First-principles data

With DFT-r2SCAN, we obtain for PtAg (No. 123) a ρ_calc of 15.56 g cm⁻³, a cohesive energy per atom of 4.26 eV atom⁻¹ and a density of states at the Fermi energy of 0.513 per eV per atom.
With DFT-r2SCAN, we obtain for Pt3CdGa2 (No. 123) a ρ_calc of 14.81 g cm⁻³, an energy relative to the most stable decomposition products of 95 meV atom⁻¹, a cohesive energy per atom of 4.48 eV atom⁻¹ and a density of states at the Fermi energy of 0.34 per eV per atom.
With DFT-PBEsol, we obtain for Pd2GaSi (Fm-3m) a ρ_calc of 9.18 g cm⁻³ and a density of states at the Fermi energy of 0.32 per eV per atom.
As measured, TiAl (L1_0, P4/mmm) has a density of 3.89 g/cm³ and a cohesive energy of 4.51 eV per atom. With DFT-r2SCAN, we obtain for gamma-TiAl (P4/mmm) a ρ_calc of 3.86 g cm⁻³, an energy relative to the most stable decomposition products of -22 meV atom⁻¹, a cohesive energy per atom of 4.58 eV atom⁻¹ and a density of states at the Fermi energy of 0.76 per eV per atom.
Calculations on K3Na3(NO2)Br5 (P1) with DFT-r2SCAN yield a ρ_calc of 2.84 g cm⁻³ and a cohesive energy per atom of 3.24 eV atom⁻¹.
Calculations on Li2WO4·H2O (No. 4) with DFT-PBEsol yield a ρ_calc of 3.78 g cm⁻³.
Calculations on SnSiO4 (I41/a) with DFT-r2SCAN yield a ρ_calc of 5.99 g cm⁻³, an energy relative to the most stable decomposition products of 183 meV atom⁻¹ and a cohesive energy per atom of 5.48 eV atom⁻¹.
In the lab, AlI3 (P21/c) shows a density of 3.98 g/cm³ (288 to 298 K) and a cohesive energy of 2.46 eV per atom (heats of formation). Calculations on AlI3 (No. 62) with r2SCAN+rVV10 yield a ρ_calc of 4.14 g cm⁻³, an energy relative to the most stable decomposition products of 20 meV atom⁻¹ and a cohesive energy per atom of 2.74 eV atom⁻¹.
Calculations on VMoP2 (P-6m2) with DFT-r2SCAN yield a ρ_calc of 6.26 g cm⁻³, an energy relative to the most stable decomposition products of 24 meV atom⁻¹, a cohesive energy per atom of 5.06 eV atom⁻¹ and a density of states at the Fermi energy of 0.60 per eV per atom.
Calculations on Ti2CBr2 (No. 164) with r2SCAN+rVV10 yield a ρ_calc of 5.19 g cm⁻³, an energy relative to the most stable decomposition products of -33 meV atom⁻¹, a cohesive energy per atom of 5.38 eV atom⁻¹ and a density of states at the Fermi energy of 0.24 per eV per atom.
With DFT-r2SCAN, we obtain for Na2LaI5 (No. 12) a ρ_calc of 3.91 g cm⁻³ and a cohesive energy per atom of 3.15 eV atom⁻¹.
As measured, AgBC4N4 (P-43m) has a density of 1.964 g/cm³ (cubic, X-ray density). With DFT-r2SCAN, we obtain for AgBC4N4 (P-43m) a ρ_calc of 1.95 g cm⁻³, an energy relative to the most stable decomposition products of 585 meV atom⁻¹ and a cohesive energy per atom of 5.56 eV atom⁻¹.